formula, space group, system, theory, remark, result
CaFAt, -, "Sb_{Ca} in a sheet, 1 of 8 replaced", DFT-HSE06, -, calculated maximum gap around the Fermi energy 1.248 eV; calculated electronic gap between occupied and empty levels 1.248 eV; net spin magnetisation per cell 1 μB; maximum atom-resolved spin moment 0.564 μB
PtZn₃, C2/m, "Pt_{Zn}⁰ (site 3 of 3), 32-atom host supercell, Pt-rich regime", PET-MAD-S 1.6 (machine-learned potential), -, formation enthalpy -1.3 eV
YMnGe, -, "(001) film, about 14 Å thick (on the ordered crystal's own axes), with La for the outermost Y", DFT-PBEsol, -, E_vac − E_F 2.5 eV
Zr₂AgIn, P4/mmm, "Vac_{Zr}⁰, 32-atom supercell, elemental reference states", DFT-HSE06, doubtful: it includes the strain energy of another functional's geometry, formation enthalpy 1.7 eV